Simulation summary

Q: What does r2SCAN give for AgBBe2Te4 [I-42m, No. 121]?
A: The bulk modulus K is 62 GPa.

Task: estimate the r2SCAN result for OTi3 [R-3c, No. 167].
Answer: bulk modulus K 164 GPa